MoPd2 (Cmcm) | r²SCAN | unit-cell parameter a: 8.261 Å | b-axis lattice constant: 4.831 Å | lattice constant c: 4.461 Å | calculated density: 11.52 g/cm^3 | mean nearest-neighbour distance: 2.736 Å | shortest interatomic distance: 2.736 Å
Ti4C3Sb (P6_3/mmc, no. 194) | PET-MAD-S 1.6 (machine-learned potential) | incompressibility: 180 GPa